Calculated properties

crystal	system	functional	remark	result
amorphous Ga-Zn oxide (Ga:Zn = 1:5)	-	r²SCAN	a learned potential made the glass	fraction of O atoms with coordination number 3 27 %; fraction of O atoms with coordination number 4 71 %; fraction of O atoms with coordination number 5 2 %
amorphous HfO$_2$ film surface carrying 6.7 fluorine atoms per nm²	ligand transfer F* + HCOOH → HCOO* + HF, which hands HCOO to a top Hf atom (originally bonded to 5 F and 1 O), cell area 1.19 nm²	HSE06-D3(BJ)//r2SCAN+rVV10	r2SCAN+rVV10 missed its lab check on barriers; a lower path may exist; one patch of a glass that a learned potential made; the barrier may be largely the molecule's release from another site; the surface is metastable, as it has a lower form	activation energy from the adsorbed state 1.22 eV; E$_{TS}$ − E$_{separated}$ reactants -0.22 eV; reverse barrier height referenced to the adsorbed products 0.49 eV; largest cumulative energy rise from any state to a later one on the reaction and desorption pathway 1.29 eV
Ru(0001)/IrAl(110) contact with hcp Ru below and CsCl-type IrAl above	stacking listed from the bottom, 10:5 coincidence supercell, up to 2.4% strain, close-packed rows aligned	PBEsol + spin-orbit coupling + Landauer transport	the same calculation in r2SCAN missed its lab check on sharp joins of pure metals; an idealized interface	specific resistance 6.66 fΩ m²; mean electron reflection probability for incidence from the lower Ru 92.9 %; mean electron reflection probability, upper IrAl side 62.7 %; specific Landauer conductance (per unit area) 0.1169 ×10¹⁵ S/m²
an adlayer of Al(CH3) on Co(0001)	0.85 nm² cell	optB88-vdW//rev-vdW-DF2	not checked against measurements	adlayer formation energy per adsorbate at 1.2/nm², with bulk Al, gaseous CH$_4$ and gaseous H$_2$ as reference states -0.75 eV; adlayer formation energy per adsorbate at 3.5/nm², with bulk Al, gaseous CH$_4$ and gaseous H$_2$ as reference states -0.82 eV; adlayer formation energy per adsorbate at 4.7/nm², with bulk Al, gaseous CH$_4$ and gaseous H$_2$ as reference states -0.85 eV; adlayer formation energy per adsorbate at 5.9/nm², with bulk Al, gaseous CH$_4$ and gaseous H$_2$ as reference states -0.85 eV; adlayer formation energy per adsorbate at 7.1/nm², with bulk Al, gaseous CH$_4$ and gaseous H$_2$ as reference states -0.86 eV; adlayer formation energy per adsorbate at 8.2/nm², with bulk Al, gaseous CH$_4$ and gaseous H$_2$ as reference states -0.79 eV
InGaZnO$_4$ in the amorphous phase	O atom (of a hydroxyl; neighbours Ga at 1.88 Å (which has 4 O), Zn at 2.09 Å (5 O), Zn at 2.25 Å (5 O); H at 0.974 Å; 0.97 Å from the defect) at interstitial H (charge +1; as a hydroxyl; nearest metals Ga at 2.4 Å, Zn at 2.5 Å, Zn at 2.7 Å, Zn at 2.8 Å and Ga at 3.0 Å)	r2SCAN with a full core hole	such values missed their lab check; a learned potential made the glass	O K-edge absorption onset shift relative to the same atom without the defect 2.36 eV; O K-edge NEXAFS centroid shift referenced to the same atom without the defect 0.68 eV
reaction SiH2Cl2* → SiH2Cl* + Cl* on Si-terminated CoSi2(111) precovered with 6.3 CH2CHCH2 per nm²	A = 1.12 nm²	harmonic transition-state theory on optB88-vdW//rev-vdW-DF2	the same calculation in rev-vdW-DF2 missed its lab check on clean surfaces' barriers; the surface itself rearranges; the layer rearranges into a higher form than its reference, and a lower one may exist; the search may have missed a lower arrangement of the layer; only an estimate, as no saddle converged	log10 of the forward rate constant in s⁻¹ at 200 °C -63.9; log10 of the forward rate constant in s⁻¹ at 300 °C -50.9; log10 of the forward rate constant in s⁻¹ at 400 °C -41.7; lg(k$_{rev}$/s⁻¹) at 300 °C, site-normalised, unit coverages -43.7
adsorbed H adatom on a free-standing pentagonal PdSe$_2$ sheet one layer thick	-	dielectric-dependent range-separated hybrid r2SCAN	such values missed their lab check	ε(+1/0) − E$_v$ 0.96 eV; E$_c$ − ε(+1/0) 1.84 eV; ε(+1/0) vs. vacuum -5.34 eV; ε(0/-1) − E$_v$ 1.72 eV; E$_c$ − ε(0/-1) 1.09 eV; ε(0/-1) vs. vacuum -4.58 eV
amorphous multicomponent oxide with In, Ga and Zn cations in a mole ratio of 2:1:3	In atom (bonded to 5 O; 3.65 Å from the defect) at an O vacancy holding two H (charge 0; as two H on metals; the missing O was bonded to 1 In, 1 Ga and 2 Zn; nearest metals Ga at 1.9 Å, Zn at 2.1 Å, Zn at 2.1 Å, In at 2.4 Å and Zn at 3.3 Å)	r²SCAN	not checked against measurements; a learned potential made the glass; with the core hole its sign may differ	initial-state indium 1s core-electron binding energy minus its mean value in the film without defects -0.28 eV; initial-state In 1s core-level binding energy shift relative to the same atom in the defect-free structure -0.07 eV